r²SCAN+rVV10 predicts that a free-standing (010) film of 6 cation layers cut from monoclinic (P21/c) HfO2 (with 2 H2O taken up on each face per 26 Å² cell) (remark: not checked against measurements) has a surface stress along the cell's 5.09 Å edge (positive if tensile) of 0.21 N/m, a surface stress perpendicular to the cell's 5.09 Å edge (positive if tensile) of -1.85 N/m and a magnitude of the shear surface stress along the cell's 5.09 Å edge of 0.77 N/m.